Computed values

Compound & Case & Method & Remark & Mean initial-state O 1s binding-energy shift (of the 9 bonded to 2 Ga and 1 Zn, relative to the mean of all) [eV] & Mean initial-state O 1s binding-energy shift (of the 7 bonded to 1 Ga and 2 Zn, relative to the mean of all) [eV] & Mean initial-state O 1s binding-energy shift (of the 10 bonded to 2 In and 1 Ga, relative to the mean of all) [eV] & Mean initial-state O 1s binding-energy shift (of the 6 bonded to 2 In, 1 Ga and 1 Zn, relative to the mean of all) [eV] & Mean initial-state O 1s binding-energy shift (of the 6 bonded to 2 In and 2 Zn, relative to the mean of all) [eV] & Mean initial-state O 1s binding-energy shift (of the 3 bonded to 3 In, relative to the mean of all) [eV] \\
\hline
a-InGaZnO$_4$ (low density, 5.24 g/cc) & 96 O atoms, defect-free, melt-quenched sample 6 & r2SCAN meta-GGA & not checked against measurements; a learned potential made the glass & 0.09 & -0.29 & -0.15 & 0.28 & 0.08 & -0.23 \\